Calculated properties

## interstitial H near the interface of SiO2 on Si0.5Ge0.5(001) strained to Si, 8.4 Å into the Si0.5Ge0.5 from interface 1, bonded to 1 Ge + 1 Si at charge +1, bonded to 1 Si at charge -1
TASK results
remark: one site in one model; the same calculation in HSE06 missed its lab check
effective correlation energy U (charge 0): -0.46 eV

## cubic Si (#227), Co interstitial at an extrinsic (111) SF, charge state +1
PBEsol on r2SCAN geometries results
remark: not checked against measurements
segregation energy (on the lowest site in or beside the fault, negative if bound): 0.003 eV

## NH2NH coadsorbed with EtCp on Ru(0001) (EtCp preadsorbed at 1.3 nm⁻²), supercell area of 1.59 nm²
r2SCAN+rVV10//rev-vdW-DF2 results
remark: the same calculation in rev-vdW-DF2 missed its lab check on clean surfaces
formation energy (against NH3(g) and H2(g)): 0.30 eV

## wurtzite GaN alloyed with Mg and Zr at 25% and 25% of the cation sites, respectively, fully relaxed Ga24Mg12Zr12N48 supercell, one special quasi-random structure
DFT-r2SCAN results
remark: not checked against measurements
longitudinal sound speed along c at open circuit: 6.62 km/s

## gas-phase dissociative ionization e⁻ + Zr(OtBu) → Zr + OtBu⁺ (rearranged) + 2 e⁻
PBE0-D3(BJ)//ωB97X-D3(BJ) results
remark: not checked against measurements; an atom's spin-orbit lowering may be too small
thermochemical threshold energy at 0 K: 10.77 eV

## α-Al2O3(0001) slab with a fluorinated surface holding 10.2 F per nm², ligand transfer F* + SiCl2(CH3)2 → Cl* + SiFCl(CH3)2, which hands Cl to a top Al atom (originally bonded to 2 O and 2 F), 1.37 nm² supercell
transition-state theory on rev-vdW-DF2//r2SCAN+rVV10 results
remark: r2SCAN+rVV10 missed its lab check on barriers; the starting site has a lower form
log10 of the rate of crossing the barrier in s⁻¹ (from the gas at 1 Torr, per free site, 150 °C): 0.3
log10 of the rate of crossing the barrier in s⁻¹ (from the gas at 1 Torr, per free site, 250 °C): 0.3
log10 of the rate of crossing the barrier in s⁻¹ (from the gas at 1 Torr, per free site, 350 °C): 0.4
log10 of the rate constant of crossing the barrier in s⁻¹ (from the adsorbed state, 150 °C): 6.4
log10 of the rate constant of crossing the barrier in s⁻¹ (from the adsorbed state, 250 °C): 7.6
log10 of the rate constant of crossing the barrier in s⁻¹ (from the adsorbed state, 350 °C): 8.4

## tetragonal P4mm PbTiO3(001) ferroelectric capacitor with Pt(001) electrodes under short-circuit boundary conditions, 17 cation planes thick, ending in TiO2, fcc Pt strained to fit the film, abrupt single-domain model, with Nb in place of all the outermost cations at its top interface, polarized away from the top interface, planes counted from the interface that the polarization points away from
r2SCAN+rVV10 results
remark: not checked against measurements
density of states at the Fermi level in cation plane 1: 0.10 per eV per cation
density of states at the Fermi level in cation plane 2: 0.0060 per eV per cation
density of states at the Fermi level in cation plane 3: 0.0035 per eV per cation
density of states at the Fermi level in cation plane 4: 8.9e-05 per eV per cation
density of states at the Fermi level in cation plane 5: 8.7e-05 per eV per cation
density of states at the Fermi level in cation plane 6: 6.5e-06 per eV per cation

## CH3F adsorbed on Mo(110)
r2SCAN+rVV10//rev-vdW-DF2 results
remark: the same calculation in rev-vdW-DF2 missed its lab check
adsorption energy (negative if bound): -0.45 eV
formation energy (against CH4(g), HF(g) and H2(g)): 0.75 eV

## N_O defect in a free-standing BiOCl monolayer
rev-vdW-DF2 results
remark: a further charge may be stable
most stable charge with Fermi level in mid gap: -1 e

## a parallel bilayer of WS2 midway between AbA BcB and AbA CaC stacking, under a vertical pressure of 0.5 GPa, sites lettered from the bottom, anions in capitals
r2SCAN+rVV10 results
remark: not checked against measurements
energy (enthalpy) relative to AbA BcB stacking: 16.58 meV per unit cell
interlayer spacing between the facing atomic planes: 3.174 Å

## hydroxylated monoclinic ZrO2(-111) with 4.5 bridging OH nm⁻², reaction O-H* + Ru(tmm)(CO)3 → O-Ru(CO)3(tmm·H)* (Ru(tmm)(CO)3 = tricarbonyl(trimethylenemethane)ruthenium) at a full inhibitor layer of butanal (bound by butanal + H* → C4H9O*; 3.0 per nm²), less one molecule per cell,, 10 Pa gas pressure, 1.33 nm² cell
transition-state theory on optB88-vdW//r2SCAN+rVV10 results
remark: not checked against measurements; from a constrained structure, not a true saddle; the product can fall back, so it assumes a further step that takes 1 s; the true top may be higher; with estimated vibrations
log10 of the net rate per site in s⁻¹, ignoring competing reactions (150 °C): -5.2
log10 of the net rate per site in s⁻¹, ignoring competing reactions (250 °C): -6.8
log10 of the net rate per site in s⁻¹, ignoring competing reactions (350 °C): -7.8

## decomposition of SiH2CH3* to CH3* + SiH2* on the Si-terminated (10-11) facet of hexagonal-phase MoSi2
harmonic transition-state theory on optB88-vdW//rev-vdW-DF2 results
remark: the same calculation in rev-vdW-DF2 missed its lab check on barriers; the barrier may be far too high, as the path may not begin at the reactant's lowest pose
log10 of the forward rate constant in s⁻¹ (200 °C): 3.1
log10 of the forward rate constant in s⁻¹ (300 °C): 4.7
log10 of the forward rate constant in s⁻¹ (400 °C): 5.8
log10 of the backward rate constant in s⁻¹ (300 °C, per site at unit coverages): 4.2

## TaNF2* + H* → TaNF* + HF* on the N-terminated ε-TaN(10-11) surface
optB88-vdW//rev-vdW-DF2 results
remark: the same calculation in rev-vdW-DF2 missed its lab check; the saddle is only one stage's, and another may be higher; freeing the products takes more than this barrier; DFT didn't follow the whole path; a reactant or product has no intact minimum
activation barrier from the separately adsorbed reactants: 3.18 eV

## 4L-WSe2 in the AbA-BcB-CbC-BcB configuration, atomic planes listed from the bottom, A/B/C for anions and a/b/c for cations
r2SCAN+rVV10 results
remark: not checked against measurements
mean electrostatic potential at layer 2's atoms minus layer 1's (from the bottom): -40.1 mV
electron transfer upward from layer 1 to layer 2: 1.36 ×10¹² cm⁻²
mean electrostatic potential at layer 3's atoms minus layer 2's (from the bottom): -0.7 mV
electron transfer upward from layer 2 to layer 3: -0.02 ×10¹² cm⁻²
mean electrostatic potential at layer 4's atoms minus layer 3's (from the bottom): -7.3 mV
electron transfer upward from layer 3 to layer 4: 0.09 ×10¹² cm⁻²

## perovskite-phase SrTiO3 with La occupying 4 of the Sr sites and Ga occupying 4 of the Ti sites in 8 formula units, single SQS, zero stress, space group P1, pseudocubic axes with a ≤ b ≤ c
r2SCAN+rVV10 results
remark: not checked against measurements
lattice constant a: 3.877 Å
lattice constant b: 3.888 Å
lattice constant c: 3.906 Å
volume per formula unit: 58.88 Å³
mean bond angle at the anions that join octahedra: 165.4 degrees
largest deviation of a cell angle from 90°: 0.3 degrees

## reaction Ni(dmap)* → Ni(CH3N(CH3)CH2C(CH3)O)* + H* on Al/Ni-terminated NiAl(110), dmap: 1-dimethylamino-2-propoxide
RPBE//rev-vdW-DF2 results
remark: this method puts whole depositions too far uphill
reaction energy (each species adsorbed separately): 0.80 eV

## gaseous Ru(Me-amd)2, name: bis(N,N'-dimethylacetamidinato)ruthenium
ωB97M-V//ωB97X-D3(BJ) results
remark: not checked against measurements; the double hybrid and the other functionals disagree; more diffuse functions might bind the anion more
adiabatic electron affinity: 0.19 eV

## Cu(111) (clean surface), reaction [C4H9S]* + MoO2Cl2 → Cl* + [C4H9S]MoO2Cl at a full inhibitor layer of butanethiol (bound by BuSH → C4H9S* + ½ H2; 6.1 per nm²), less one molecule per cell,, surface cell area 1.48 nm²
optB88-vdW//r2SCAN+rVV10 results
remark: not checked against measurements
reaction energy (from the separated reactants to the adsorbed products): -0.82 eV
reaction energy (from the separated reactants to the separated products): 0.56 eV

## V–Se pair (neutral atoms, isolated), lowest electronic state found, unrestricted calculation
scalar-relativistic ωB97M-V results
remark: unlike r2SCAN's
net number of unpaired spins (1 Å apart): 1
net number of unpaired spins (1.2 Å apart): 3
net number of unpaired spins (1.4 Å apart): 1
net number of unpaired spins (1.5 Å apart): 1
net number of unpaired spins (1.6 Å apart): 1

## AlF(a) → Al(a) + F(a) dissociation step on the Ir(111) facet
harmonic transition-state theory on optB88-vdW//rev-vdW-DF2 results
remark: the same calculation in rev-vdW-DF2 missed its lab check on barriers
log10 of the forward rate constant in s⁻¹ (200 °C): -14.4
log10 of the forward rate constant in s⁻¹ (300 °C): -9.7
log10 of the forward rate constant in s⁻¹ (400 °C): -6.4
log10 of the backward rate constant in s⁻¹ (300 °C, per site at unit coverages): 11.2
log10 of the reaction probability per collision from the gas (300 °C): 0.0

## gas-phase electron-impact dissociative ionization e + Ge(SiH3)4 → Ge(SiH3)3⁺ + SiH3 + 2e
PBE0-D3(BJ)//ωB97X-D3(BJ) results
remark: not checked against measurements
thermochemical threshold energy at 0 K: 10.02 eV

## the gas-phase dissociative ionization e⁻ + TeMeCl → TeMe + Cl⁺ + 2 e⁻
r2SCAN-D4//ωB97X-D3(BJ) results
remark: not checked against measurements
thermochemical threshold energy at 0 K: 15.66 eV

## Mo in place of one Pt atom 1.0 Å below the Si-terminated PtSi(011) surface, axes b < a < c
r2SCAN+rVV10 on rescaled rev-vdW-DF2 geometries results
remark: the same calculation in rev-vdW-DF2 missed its lab check on pure metals
substitution energy (Mo taken from solid Mo, Pt returned to solid Pt): 1.44 eV
segregation energy (from the like site 4.0 Å deep, negative if this site is favored): 0.50 eV

## gas-phase dissociation RhCp(C2Me2)(CO)⁻ (rearranged) → Rh(C2Me2)(CO) + Cp⁻, C2Me2: 2-butyne
ωB97M-V//ωB97X-D3(BJ) results
remark: not checked against measurements
dissociation energy at 0 K: 1.66 eV